{"compound": "Ru2TaSn", "space_group": "Fm-3m", "method": "GGA-PBEsol", "average DOS within approximately ±0.2 eV of the Fermi level [states/eV per atom]": 1.142, "mean Fermi velocity ⟨vF⟩ [10⁵ m/s]": 2.137}
{"compound": "Ta5W2C7", "space_group": "R-3m", "system": "under uniaxial strain of +2% in the [1-100] direction", "method": "r²SCAN", "atomic volume [A^3/atom]": 11.0}